Calculated properties

When Al-site Au in 2H-AlN (defect conc. 1E20/cm3, q = +1, 3 unpaired e⁻, excl. free-carrier scattering) is calculated with PBEsol (partly with r2SCAN force constants) + T-matrix and Boltzmann transport (remark: the same calculation in r2SCAN missed its lab check on dopants that give free carriers; the defect's scattering is probably a little low; leaves out scattering by the defect's spin or reorientation; from a small supercell, whose images affect the defect strongly), the ⟨τ<sub>ph</sub>-def⁻¹⟩ at 2 THz is 390 ns⁻¹, the ⟨τ<sub>ph</sub>-def⁻¹⟩ at 3 THz is 63 ns⁻¹, the ⟨τ<sub>ph</sub>-def⁻¹⟩ at 4 THz is 36 ns⁻¹, the ⟨τ<sub>ph</sub>-def⁻¹⟩ at 6 THz is 56 ns⁻¹, the ⟨τ<sub>ph</sub>-def⁻¹⟩ at 8 THz is 100 ns⁻¹ and the ⟨τ<sub>ph</sub>-def⁻¹⟩ at 12 THz is 140 ns⁻¹.

When interstitial Fe in rutile SnO2 [P42/mnm] (charge +3, 5 unpaired electrons, no free-carrier scattering, 1e20 defects/cm³) is calculated with HSE06 (partly with r2SCAN force constants) + T-matrix and Boltzmann transport (remark: the same calculation in r2SCAN missed its lab check on dopants that give free carriers; the defect's scattering is probably a little low; leaves out scattering by the defect's spin or reorientation), the ⟨τ<sub>ph</sub>-def⁻¹⟩ at 1.5 THz is 6.0 ns⁻¹, the ⟨τ<sub>ph</sub>-def⁻¹⟩ at 2 THz is 55 ns⁻¹, the ⟨τ<sub>ph</sub>-def⁻¹⟩ at 3 THz is 140 ns⁻¹, the ⟨τ<sub>ph</sub>-def⁻¹⟩ at 4 THz is 140 ns⁻¹, the ⟨τ<sub>ph</sub>-def⁻¹⟩ at 6 THz is 150 ns⁻¹ and the ⟨τ<sub>ph</sub>-def⁻¹⟩ at 8 THz is 160 ns⁻¹.

When Ti on In's site in bixbyite In2O3 [Ia-3] (C2-symmetric In site, charge +1, no free-carrier scattering, 1e20 defects/cm³) is calculated with PBEsol (partly with r2SCAN force constants) + T-matrix and Boltzmann transport (remark: the same calculation in r2SCAN missed its lab check on dopants that give free carriers; the defect's scattering is probably a little low), the ⟨τ<sub>ph</sub>-def⁻¹⟩ at 0.5 THz is 0.016 ns⁻¹, the ⟨τ<sub>ph</sub>-def⁻¹⟩ at 1 THz is 0.26 ns⁻¹, the ⟨τ<sub>ph</sub>-def⁻¹⟩ at 1.5 THz is 1.3 ns⁻¹, the ⟨τ<sub>ph</sub>-def⁻¹⟩ at 2 THz is 4.4 ns⁻¹, the ⟨τ<sub>ph</sub>-def⁻¹⟩ at 3 THz is 26 ns⁻¹ and the ⟨τ<sub>ph</sub>-def⁻¹⟩ at 4 THz is 43 ns⁻¹.

When As on Ga's site in zinc-blende GaP [F-43m] (neutral, 1e20 defects/cm³) is calculated with HSE06 (partly with r2SCAN force constants) + T-matrix and Boltzmann transport (remark: the same calculation in r2SCAN missed its lab check; from a small supercell, whose images affect the defect strongly; the force constants are rough), the ⟨τ<sub>ph</sub>-def⁻¹⟩ at 0.5 THz is 0.30 ns⁻¹, the ⟨τ<sub>ph</sub>-def⁻¹⟩ at 1 THz is 7.6 ns⁻¹, the ⟨τ<sub>ph</sub>-def⁻¹⟩ at 1.5 THz is 110 ns⁻¹, the ⟨τ<sub>ph</sub>-def⁻¹⟩ at 2 THz is 300 ns⁻¹ and the ⟨τ<sub>ph</sub>-def⁻¹⟩ at 3 THz is 75 ns⁻¹.